| Crystal | Space group | Case | Theory | Remark | Defect formation energy [eV] |
|---|---|---|---|---|---|
| AgAu$_{2}$RhMg$_{4}$ | R$\bar{3}$m | neutral Rh-on-Mg antisite (next to 3 Ag, 4 Au, 6 Mg and 1 Rh), relative to the pure elements, supercell of 32 atoms | HSE06 hybrid DFT | doubtful: it includes the strain energy of another functional's geometry | 1.19 |
| Mo$_{4}$Ta$_{3}$Ti | P4/mmm | neutral Mo-on-Ti antisite, relative to the pure elements, supercell of 32 atoms | HSE06 hybrid DFT | doubtful: it includes the strain energy of another functional's geometry | -0.49 |
| Ga$_{2}$Pd$_{3}$Ba | P6/mmm | neutral Ga vacancy, relative to the pure elements, supercell of 36 atoms | r2SCAN+SOC | doubtful: it includes the strain energy of another functional's geometry | 1.66 |
| CuAsSe$_{2}$ | Pnma | neutral interstitial Cu, relative to the pure elements, supercell of 32 atoms | rVV10 | - | 0.81 |
| Cr$_{2}$Ti$_{2}$C$_{3}$N | R$\bar{3}$m | neutral Ti-on-Cr antisite, relative to the pure elements, supercell of 32 atoms | HSE06 hybrid DFT | doubtful: it includes the strain energy of another functional's geometry | -4.00 |
| Ca2Mg5As3N2 | I4/mmm | neutral Mg vacancy (site 2 of 2), 24-atom cell, from the pure elements | HSE06 hybrid DFT | doubtful: it includes the strain energy of another functional's geometry | 4.87 |
| Ti4Pt3NiGe4 | Amm2 | neutral Ge vacancy (next to 1 Ni, 3 Pt and 6 Ti), 24-atom cell, from the pure elements | HSE06 hybrid DFT | doubtful: it includes the strain energy of another functional's geometry | 4.55 |
| GaIn$_{3}$Te$_{2}$Se$_{2}$ | P3m1 | neutral Ga vacancy (site 1 of 2), relative to the pure elements, supercell of 48 atoms | DFT-LDA | doubtful: it includes the strain energy of another functional's geometry | 2.15 |
| In2Al4P5Sb | P3m1 | neutral Al interstitial, 36-atom cell, from the pure elements | BLYP | doubtful: it includes the strain energy of another functional's geometry | 3.44 |
| CaSb$_{2}$O$_{4}$ | C2/m | neutral Li in an interstitial position, relative to the pure elements, supercell of 28 atoms | PBEsol+D3(BJ) | - | -0.27 |
| Nb$_{2}$Ta$_{5}$Ti | I4/mmm | neutral Nb-on-Ta antisite (next to 8 Ta), relative to the pure elements, supercell of 32 atoms | PET-OMat-S (machine-learned potential) | - | -0.01 |
| GaAl2P2As | Cm | neutral As vacancy, 36-atom cell, from the pure elements | HSE06 hybrid DFT | doubtful: it includes the strain energy of another functional's geometry | 4.42 |
| ZnSrB$_{2}$O$_{5}$ | C2 | neutral O vacancy (site 3 of 3), relative to the pure elements, supercell of 27 atoms | r2SCAN meta-GGA | - | 5.38 |
| Mg2YAg | F-43m | neutral C interstitial, 32-atom cell, from the pure elements | DFT-LDA | doubtful: it includes the strain energy of another functional's geometry | 1.42 |
| ordered Ge$_{0.75}$Si$_{0.25}$ | R$\bar{3}$ | neutral interstitial Ge, in the silicon-rich limit, using a cell of 64 atoms | DFT-LDA | doubtful: it includes the strain energy of another functional's geometry | 2.44 |
| V2ZnN | R-3m | neutral Zn vacancy, 28-atom cell, from the pure elements | DFT (PBEsol) | - | 2.07 |
| Pt2AgSn4 | R-3m | neutral Pt-on-Sn antisite (6-fold site), 28-atom cell, from the pure elements | AM05 | doubtful: it includes the strain energy of another functional's geometry | 1.23 |
| GeSi$_{2}$ | P6$_{3}$/mmc | neutral interstitial Ge, in the silicon-rich limit, using a cell of 36 atoms | DFT (PBEsol) | - | 2.48 |
| AlIn$_{3}$Ag$_{4}$Sr$_{2}$ | P$\bar{4}$m2 | neutral interstitial Ag, relative to the pure elements, supercell of 30 atoms | r2SCAN meta-GGA | - | 1.05 |
| Hf2Ti2Al3 | Cmmm | neutral Hf-on-Ti antisite, 28-atom cell, from the pure elements | PET-OMat-S (machine-learned potential) | - | 0.10 |
| Hf2Zr2N3 | P-1 | neutral Zr vacancy, 28-atom cell, from the pure elements | r2SCAN+SOC | doubtful: it includes the strain energy of another functional's geometry | 3.00 |
| CrRu2Co | P4/mmm | neutral Ru-on-Cr antisite, 32-atom cell, from the pure elements | r2SCAN meta-GGA | doubtful | 0.49 |
| SnAg$_{2}$Se$_{3}$ | Fdd2 | neutral Ag vacancy (site 3 of 3), relative to the pure elements, supercell of 24 atoms | DFT (PBEsol) | - | 0.54 |
| InB$_{3}$P$_{2}$As$_{2}$ | Amm2 | neutral P-on-As antisite, relative to the pure elements, supercell of 72 atoms | DFT-LDA | doubtful: it includes the strain energy of another functional's geometry | -0.49 |
| Cu11Sb3 | Pm | neutral Cu vacancy (site 2 of 11), 28-atom cell, Cu-rich | MACE-MPA-0 (machine-learned potential) | - | -0.07 |
| CuAuBa$_{2}$ | Pmc2$_{1}$ | neutral Ba vacancy (next to 4 Au and 3 Cu), relative to the pure elements, supercell of 32 atoms | SevenNet-l3i5 (machine-learned potential) | - | 1.23 |
| Sr2La4Sn3O2 | I4/mmm | neutral H interstitial, 33-atom cell, from the pure elements | PET-OMAD-S+D3(BJ) (machine-learned potential) | - | -0.30 |
| Co$_{6}$NbTi | Fm$\bar{3}$m | neutral Nb vacancy, relative to the pure elements, supercell of 32 atoms | HSE06 hybrid DFT | doubtful: it includes the strain energy of another functional's geometry | -7.71 |
| In$_{2}$NiTe$_{4}$ | I$\bar{4}$ | neutral In vacancy (site 2 of 2), relative to the pure elements, supercell of 35 atoms | DFT-LDA | doubtful: it includes the strain energy of another functional's geometry | 1.89 |
| Mo$_{3}$Ti$_{3}$Ge$_{2}$Si | P31m | neutral Ge vacancy, relative to the pure elements, supercell of 27 atoms | SevenNet-0 (machine-learned potential) | - | 2.69 |
| Cu$_{6}$Pd$_{6}$Ca | C2/m | neutral Cu-on-Pd antisite (site 3 of 3), relative to the pure elements, supercell of 26 atoms | r2SCAN meta-GGA | - | 0.48 |
| In$_{6}$Y$_{2}$La | P6/mmm | neutral Y-on-In antisite, relative to the pure elements, supercell of 27 atoms | mBEEF | doubtful: it includes the strain energy of another functional's geometry | 0.72 |